First-principles data

Compound	Space group	System	Functional	Remark	Result
ZrO2	-	Li migration by the interstitial mechanism, monoclinic, charge +1	HSE06	this method missed its lab check	energy barrier for diffusion within the (1 0 0) plane 1.08 eV
SnO	P4/nmm	F migration by the vacancy mechanism, tetragonal, on O's site, paired with a vacancy of O, charge +1	r2SCAN	-	migration energy barrier Em parallel to the (0 0 1) plane 1.48 eV; energy at the top of the highest solute-atom jump 1.48 eV
zinc-blende aluminum arsenide	-	Moᵢ migration, neutral charge state	RPA+ on r²SCAN's orbitals	At the highest saddle the closed shell isn't the lowest electronic state; If the spin changes on the way, to 4 unpaired electrons, the barrier in r2SCAN could be as low as 2.25 eV; If the spin changes on the way, to 4 unpaired electrons, the barrier in HSE06 could be as low as 2.22 eV; If the spin changes on the way, to 2 unpaired electrons, the barrier in r2SCAN in the smaller cell could be as low as 2.72 eV	ΔEm for three-dimensional migration 3.14 eV
bixbyite scandium oxide	-	Gaᵢ migration, 3+ charge state	HSE06	-	ΔEm for 3D migration 1.48 eV
zinc-blende ZnTe	-	Mgᵢ migration, 2+ charge state	HSE06	this method missed its lab check	ΔEm for three-dimensional migration 0.63 eV
fergusonite lutetium niobate	-	oxygen vacancy (V_O) diffusion, ion charge: -2, path: the easiest	HSE06 on a learned potential's paths	-	migration energy barrier 0.62 eV
La₅Nb₂O₁₂	#12	lanthanum vacancy (V_La) diffusion, ion charge: 3, path: the easiest	r²SCAN on a learned potential's paths	-	migration energy barrier 2.54 eV
β-silicon nitride	-	Geᵢ migration, 2+ charge state	r2SCAN	-	barrier to migration in the [0 0 1] direction 0.01 eV
Zn2Ti3O8	P4332	O migration by the vacancy mechanism, charge: -2, path: the easiest	r²SCAN on a learned potential's paths	-	migration energy barrier 0.90 eV
Ga₃Ge₂O₁₄Pb₃Sb	#150	lead vacancy (V_Pb) diffusion, ion charge: 2, path: the easiest	HSE06 on a learned potential's paths	-	migration energy barrier 1.73 eV
4H-silicon carbide	-	Auᵢ migration, 1- charge state	HSE06	this method missed its lab check	energy barrier for diffusion within the (0 0 1) plane 1.68 eV
bixbyite yttrium oxide	-	diffusion of yttrium-site germanium via yttrium vacancies, 2- charge state	r2SCAN	this method missed its lab check	ΔEm for three-dimensional migration 2.48 eV
epsilon-nickel nitride	-	Nᵢ migration, path: the easiest	r²SCAN on a learned potential's paths	-	migration energy barrier 1.58 eV
C	Fd-3m	N migration by the interstitial mechanism, diamond-cubic, charge 0, unpaired electrons: 1	r2SCAN	-	ΔEm for 3D migration 1.92 eV
Si	Fd-3m	Ga migration by the vacancy mechanism, diamond-cubic, on Si's site, paired with a vacancy of Si, charge -1, unpaired electrons: 2	HSE06	-	ΔEm for 3D migration 1.37 eV; energy at the top of the highest solute-atom jump 0.22 eV
WSe2	P63/mmc	Pt migration by the interstitial mechanism, bulk 2H, charge 0	r2SCAN	-	migration energy barrier Em parallel to the (0 0 1) plane 1.16 eV
O₆Ru₂Sr	#162	Srᵢ migration, ion charge: 2, path: the easiest	HSE06 on a learned potential's paths	-	migration energy barrier 1.05 eV
zinc-blende gallium arsenide	-	Tiᵢ migration, 2+ charge state, unpaired electrons: 2	RPA+ on r²SCAN's orbitals	-	ΔEm for three-dimensional migration 1.35 eV
bixbyite indium oxide	-	Nᵢ migration, 3+ charge state	CCSD(T) embedded in RPA+	this method missed its lab check	ΔEm for three-dimensional migration 0.99 eV
CaCuIn2	Cmcm	Ca migration by the vacancy mechanism, path: the easiest	r²SCAN on a learned potential's paths	-	migration energy barrier 1.23 eV
corundum alumina	-	diffusion of oxygen-site carbon via oxygen vacancies, neutral charge state	r2SCAN	-	ΔEm for 3D migration 2.93 eV; energy at the top of the highest solute-atom jump 2.93 eV
monoclinic hafnium oxide	-	diffusion of hafnium-site zirconium via hafnium vacancies, 4- charge state	r2SCAN	-	barrier to migration in the [0 0 1] direction 3.15 eV; energy at the top of the highest solute-atom jump 2.05 eV; Em in the (1 0 0) plane (upper bound) 3.21 eV; upper bound on the 3D migration barrier 3.90 eV
wurtzite gallium nitride	-	Ruᵢ migration, 2+ charge state	RPA+ on HSE06's orbitals	At the highest saddle the closed shell isn't the lowest electronic state; If the spin changes on the way, to 2 unpaired electrons, the barrier in r2SCAN could be as low as 2.25 eV; If the spin changes on the way, to 2 unpaired electrons, the barrier in HSE06 could be as low as 2.46 eV; this method missed its lab check	energy barrier for diffusion within the (0 0 1) plane 2.78 eV
wurtzite zinc oxide	-	diffusion of oxygen-site sulfur via oxygen vacancies, neutral charge state	HSE06	In r2SCAN, at the highest saddle, a mostly filled level lies 0.18 eV above the host's conduction edge, so with that method's gap the defect may not hold this charge there	migration energy barrier Em parallel to the (0 0 1) plane 2.92 eV; energy at the top of the highest solute-atom jump 2.39 eV